DFT results

## B1 BaTe, -0.75% [110] uniaxial strain
HSEsol results
theoretical smallest direct gap: 2.565 eV

## alpha-GeTe, +1.2% isotropic strain within the (0001) plane
B3PW91 results
theoretical smallest direct gap: 1.370 eV